Computed values

CuNbTe2 (P21/m) | DFT (r2SCAN) | first-step mass gain due to Mg uptake: 3.9 %
Ca6 In2 O1 (Fm-3m) | DFT (r2SCAN) | first-step mass gain due to Mg uptake: 11.7 %